First-principles data

| Formula | Symmetry | System | Theory | Remark | Result |
|---|---|---|---|---|---|
| Mn2FePtNi2 | P4mm | (110) surface, 5.8 Å film | HSE06 | doubtful: the run may have ended in a false, metastable or unconverged electronic or spin state | near-Fermi-level density of states (DOS, window half-width ≈ 0.2 eV) 0.261 states/eV per atom; near-EF spin polarization -8.89 %; largest on-site spin moment 4.435 μB |
| beta-MgMoO4 | C2/m | Ni substituting for Mo (site 2 of 2), 1 in 4 | r²SCAN | - | substitution energy E_sub 9.75 eV |